{"formula": "WHfN2", "sg": "P-6m2, no. 187", "xc": "PET-OMAD-S (machine-learned potential)", "incompressibility [GPa]": 255}
{"formula": "Cu2Sb-type AlMnGe", "sg": "P4/nmm, no. 129", "case": "-1% uniaxial strain along [001]", "xc": "DFT (r2SCAN)", "lattice parameter a [Å]": 3.868, "unit cell dimension c [Å]": 5.918, "density [g/cc]": 5.796, "average nearest-neighbor distance [Å]": 2.507, "min. Mn–1NN distance [Å]": 2.553, "first-shell Mn bond distance (max.) [Å]": 2.735, "experiment": "unstrained AlMnGe (Cu2Sb type, P4/nmm): a = 3.914, c = 5.933 Å; unstrained AlMnGe (tetragonal, P4/nmm): density 5.65 g/cm³"}
{"formula": "Ti3Mn", "sg": "Immm", "case": "at 4.5 GPa", "xc": "DFT (r2SCAN)", "lattice parameter a [Å]": 3.019, "b-axis length [Å]": 4.391, "unit cell dimension c [Å]": 8.871, "density [g/cc]": 5.606, "average nearest-neighbor distance [Å]": 2.487, "min. Ti–1NN distance [Å]": 2.428}
{"formula": "BaFeRhP2", "sg": "I-4m2", "xc": "hybrid DFT (HSE06)", "elastic stiffness coefficient c33 [GPa]": 131.9, "elastic stiffness coefficient c44 [GPa]": 44.72, "Poisson's ratio (Voigt–Reuss–Hill average)": 0.240, "vL (polycrystal) [km s⁻¹]": 5.342, "S-wave velocity of the polycrystalline material [km s⁻¹]": 3.126, "θD from elastic constants [K]": 389.6}
{"formula": "MnPt5", "sg": "Cmmm", "case": "-1% biaxial strain in the (010) plane", "xc": "DFT (PBEsol)", "V/N [Å³ per atom]": 15}
{"formula": "AlIn4P4As", "sg": "Imm2, no. 44", "xc": "DFT (PBEsol)", "formation enthalpy [eV/atom]": -0.3}
{"formula": "VHfCS", "sg": "P-6m2, no. 187", "xc": "HISS", "computed energy band gap [eV]": 0.0}
{"formula": "BaSrCa2Sn2", "sg": "Pmn21", "xc": "CAM-B3LYP+SOC", "V/N [Å³ per atom]": 37}